* isolated slab with 8 metal-atom layers built from bulk ferroelectric Pca21 Hf₀.₅Zr₀.₅O₂ in the (101) orientation, polar axis c, Hf and Zr in alternate planes, at -3% biaxial strain, with 1 × (OH⁻ added on the positive face and H⁺ added on the negative face) per 35 Å² cell: r2SCAN+rVV10 (remark: the same calculation in HSE06 missed its lab check; sensitive to the arrangement of H; the k-mesh can miss a band edge) bulk-referenced ionization potential of the positively polarized surface 6.38 eV, bulk-referenced IP on the negative side of the polarization 6.38 eV
* freestanding ZrO₂ membrane with (110) faces and 8 cation layers, derived from the monoclinic P21/c polymorph, with 3 × (O replaced by NH) on each face per 39 Å² cell: r2SCAN+rVV10 (remark: not checked against measurements; sensitive to the arrangement of H; the k-mesh can miss a band edge) mean ionization potential (IP) of the top and bottom surfaces 5.11 eV, E_ea averaged over the two sides 1.39 eV, calculated energy band gap (counting any surface states) 3.7 eV
* free-standing (100) slab of nonpolar orthorhombic (Pbcn) HfO₂ with 6 cation layers, indexed on a 4.9 × 5.7 × 5.2 Å cell, bare: one-shot HSE06 on r2SCAN+rVV10 orbitals and geometries (remark: this method missed its lab check; the k-mesh can miss a band edge) average bulk-referenced IP of the two surfaces 8.87 eV